r2SCAN+rVV10 gives the reaction O-TaCl2(OH)2* + H2O → O-TaCl(OH)3* + HCl (co-reactant's ligand exchange; following O-H* + TaCl5 → O-TaCl4* + HCl and then O-TaCl4* + H2O → O-TaCl3(OH)* + HCl and then O-TaCl3(OH)* + H2O → O-TaCl2(OH)2* + HCl; the grafted Ta is bonded to one O and one OH of the surface) on α-cristobalite SiO2(101) with 4.9 single silanols per nm² (1.63 nm² cell) (remark: the saddle may be that of another motion) a H-Cl distance at the transition state (a bond that the reaction forms) of 1.37 Å, a Ta-O distance at the transition state (a bond that the reaction forms) of 1.97 Å, a O-H distance at the transition state (a bond that the reaction breaks) of 1.52 Å and a Ta-Cl distance at the transition state (a bond that the reaction breaks) of 4.25 Å.
PBEsol predicts that TiO$_{2}$:Sc,Li (rutile, 1 Sc_Ti + 1 Li_i in 16 f.u.) (lowest arrangement found, stress-free, space group P1, the ideal rutile cell's axes a ≤ b, single domain at 0 K and fixed strain) (remark: the same calculation in r2SCAN+rVV10 missed its lab check; the rutile cell can't hold a distortion that may lower it; the cell is polar, so this may be a frozen ferroelectric's response; undoped rutile TiO2 comes out much too soft) has a lowest principal static permittivity of 147, a middle principal static permittivity of 204 and a highest principal static permittivity of 287.
HISS predicts that an Al2=O• dangling bond near the a-Al$_{2}$O$_{3}$/1L MoS$_{2}$ interface (1.3 Å into the amorphous Al2O3 from interface 1) (remark: one site in one model; the defect moves or rebonds away from this site; includes a wider rearrangement of the stack; its depth differs with its charge; the same calculation in HSE06 missed its lab check) has a transition level above valence band of monolayer MoS2 (+1/-1) of 0.72 eV.
r²SCAN gives Al on Ti's site next to N on O's site in anatase TiO2 (I41/amd) (charge +4, C1 symmetry) (remark: the structure may be metastable in r2SCAN) a mean distance from N to 2 O neighbours (for the defect's N) of 1.264 Å, a mean distance from Al to 2 O neighbours (for the defect's Al) of 1.758 Å and a net spin moment of 0 μB.
PBEsol predicts that Mn-segregated Ru(0001)/wz-AlN(000$\bar{1}$) coincidence interface, N-terminated (one solute atom per 0.76 nm², matched at 4:3 surface cells, rotated by 30°, AlN strained by 0.5% and 0.5%) (remark: the same calculation in r2SCAN missed its lab check; an idealized interface, with no sites tried inside the AlN; includes a transfer of charge that parted faces wouldn't have) has a Rice-Wang change in the work of separation per solute atom (negative if embrittling) (solute on the AlN fracture surface) of -1.81 eV.
harmonic transition-state theory on optB88-vdW//rev-vdW-DF2 predicts that the reaction Si$_{2}$H$_{6}$* + F* → SiH$_{3}$SiH$_{2}$* + HF* on Mo/Si-terminated tetragonal MoSi$_{2}$(110) (remark: the same calculation in rev-vdW-DF2 missed its lab check on barriers; an adsorbate has partly split) has a log10 of the forward rate constant in s⁻¹ (200 °C, per site at unit coverages) of 1.8, a log10 of the forward rate constant in s⁻¹ (300 °C, per site at unit coverages) of 3.7, a log10 of the forward rate constant in s⁻¹ (400 °C, per site at unit coverages) of 5.1 and a log10 of the backward rate constant in s⁻¹ (300 °C, per site at unit coverages) of 10.1.
DD-RSH-CAM gives C on S's site in zinc-blende ZnS (F-43m) (remark: a charge may not be stable) a transition level above valence band (0/-1) of 1.58 eV and a transition level below conduction band (0/-1) of 2.51 eV.
binary-encounter-Bethe (BEB) theory on Hartree-Fock orbitals with an ωB97M-V threshold gives gaseous Ta(CH2SiMe3)Cl4 (name: tetrachloro(trimethylsilylmethyl)tantalum) (remark: not checked against measurements) a peak total electron-impact ionization cross section of 29.5 Å² and an electron energy at the peak of the ionization cross section of 72 eV.